DFT results

orthorhombic MnMo (Cmmm, No. 65), (010) surface plane, 10.6 Å film | DFT (PBEsol) (remark: doubtful) | WF 4.66 eV
cubic BeCo$_{2}$Si (Fm$\bar{3}$m, No. 225), (110) surface plane, 3.8 Å film | DFT (PBEsol) | WF 5.01 eV
rhombohedral Sb (R$\bar{3}$m, No. 166), (10$\bar{1}$1) surface plane, 10.8 Å film | PBE+D3(BJ) (remark: doubtful) | WF 4.57 eV [lab value: Sb (R-3m): work function 4.7 eV]
α-MoSi$_{2}$ (I4/mmm, No. 139), (001) surface plane, 11.7 Å film | DFT (PBE) | WF 4.44 eV [lab value: MoSi2 (I4/mmm): work function 4.73 eV]